Simulation summary

MS-B86bl predicts that Ba2PbF6 (space group Immm) (biaxial ε∥ = -0.8%, (010) plane) has an energy difference ΔE with respect to the unstrained lattice of 1.020 meV per atom and a ⟨σ∥⟩ (tension positive) of -0.763 GPa.
PBEsol predicts that Li2SrTe2 (space group P-3m1) has a ΔEf of -1.30 eV atom⁻¹.
r2SCAN+rVV10 gives HfTiOS (space group R3m) a ΔEf of -2.03 eV atom⁻¹.
HSEsol predicts that MgCd5ZnTe7 (space group R3m) has a calculated smallest valence-to-conduction band gap at the same k-point of 1.535 eV.
SevenNet-0 (machine-learned potential) gives CsKTl2Pb2 (space group P4mm) a mean atomic volume of 43.3 Å3/atom.
r2SCAN gives Zn2Al3InO8 (space group R-3m) a lowest ω_opt(Γ) (< 0 if imaginary) of 140.6 cm^-1, a mean clamped-ion dielectric constant of 3.486, a mean long-wavelength refractive index of 1.867 and a birefringence (ne − no) of 0.079.
r2SCAN+D3(BJ) gives NiAs-type MgSe (space group P63/mmc) (+1.5% biaxial strain in the (0001) plane, other dimensions held) an energy difference ΔE with respect to the unstrained lattice of 4.727 meV per atom and a ⟨σ∥⟩ (tension positive) of 2.481 GPa.
PBEsol+SOC predicts that TiCl3 (space group R-3) (external pressure of 3 GPa) has an average DOS within approximately ±0.2 eV of the Fermi level of 0.622 states/eV per atom, a max. atomic spin moment ms of 0.816 Bohr magnetons and a highest atom-resolved orbital moment mL in absolute value of 0.017 Bohr magnetons.
r2SCAN predicts that NbV3Ni2 (space group Fmm2) has a ΔEf of -0.06 eV atom⁻¹.
SevenNet-l3i5 (machine-learned potential) gives Zn4SSeTe2 (space group P3m1) a lowest ω_opt(Γ) (< 0 if imaginary) of 33.10 cm^-1.
EAM (force field) predicts that hcp Co (space group P63/mmc) (+1.5% [1-100]/[0001] shear strain) has an energy difference ΔE with respect to the unstrained lattice of 0.444 meV per atom and a tangential stress of 0.967 GPa.
PET-OMAD-S+D3(BJ) (machine-learned potential) predicts that Tl3Ga3SeS2Te3 (space group P1) (external pressure of 1 GPa) (remark: without LO-TO splitting) has an ω_max(Γ) of 320 cm^-1.